Computed values

r2SCAN with semicore states predicts that an O atom (bonded to 2 In and 2 Zn at 1.96 to 2.24 Å) in a-InGaZnO4 (cooling rate 270 K/ps) (undefected host, quenched structure no. 4) (remark: such values missed their lab check; a learned potential made the glass) has a ¹⁷O QCC (C_Q) of 2.19 MHz.